Simulation summary

## H (I4/mmm, #139)
HSE06+BSE results
Eb^exc of the direct-exciton ground state: 3.658 eV
spectral position of the lowest-energy bright exciton: 7.431 eV
index of refraction at 589 nm (excitons included): 1.410
lab value: H2 (solid, P63/mmc): refractive index = 1.13 (at 514 nm, 4.4 K, parahydrogen)

## TiP₂O₆F₂ (P3̄m1, #164)
HSE06+BSE results
Eb^exc of the direct-exciton ground state: 1.396 eV
spectral position of the lowest-energy bright exciton: 3.294 eV
index of refraction at 589 nm (excitons included): 1.849

## RbTaF₆ (Fm3̄m, #225), +1% axial strain in the [001] direction
HSE06+BSE results
Eb^exc of the direct-exciton ground state: 4.932 eV
spectral position of the lowest-energy bright exciton: 5.147 eV
index of refraction at 589 nm (excitons included): 1.389

## BaCO₃ (R32, #155), at the lattice parameters of SrCO₃
HSE06+BSE results
Eb^exc of the direct-exciton ground state: 2.304 eV
index of refraction at 589 nm (excitons included): 1.782
lab value: unstrained BaCO3 (aragonite type, Pnma): refractive index = 1.62 (average over the principal directions)

## wolframite-type ScTaO₄, +2% axial strain in the [100] direction
HSE06+BSE results
Eb^exc of the direct-exciton ground state: 0.660 eV
spectral position of the lowest-energy bright exciton: 5.254 eV
index of refraction at 589 nm (excitons included): 2.269

## TaInF₆ (Fm3̄m, #225)
HSE06+BSE results
Eb^exc of the direct-exciton ground state: 1.817 eV
spectral position of the lowest-energy bright exciton: 3.428 eV
index of refraction at 589 nm (excitons included): 1.652

## Na₂PbCdCl₆ (R3, #146)
HSE06+BSE results
Eb^exc of the direct-exciton ground state: 0.916 eV
spectral position of the lowest-energy bright exciton: 3.881 eV
index of refraction at 589 nm (excitons included): 2.052

## wolframite InTaO₄ (P2/c, #13), +1% strain along the [010] axis, no transverse cell relaxation
HSE06+BSE results
Eb^exc of the direct-exciton ground state: 0.524 eV
spectral position of the lowest-energy bright exciton: 4.984 eV
index of refraction at 589 nm (excitons included): 2.236

## Cs₂TlGaCl₆ (Fm3̄m, #225)
G0W0+BSE results
Eb^exc of the direct-exciton ground state: 0.816 eV
spectral position of the lowest-energy bright exciton: 4.545 eV
index of refraction at 589 nm (excitons included): 1.879

## scheelite-type HfSiO₄
HSE06+BSE results
Eb^exc of the direct-exciton ground state: 1.015 eV
spectral position of the lowest-energy bright exciton: 5.758 eV
index of refraction at 589 nm (excitons included): 1.974

## LiNbO3-type MgTiO₃ (R3c, #161)
HSE06+BSE results
Eb^exc of the direct-exciton ground state: 1.036 eV
spectral position of the lowest-energy bright exciton: 4.307 eV
index of refraction at 589 nm (excitons included): 2.239
lab value: MgTiO3 (geikielite (hexagonal), R-3): refractive index = 2.19 (mean index)

## LuAlNb2O8 (Cm)
HSE06+BSE results
remark: doubtful
Eb^exc of the direct-exciton ground state: 0.782 eV
spectral position of the lowest-energy bright exciton: 4.518 eV
index of refraction at 589 nm (excitons included): 2.099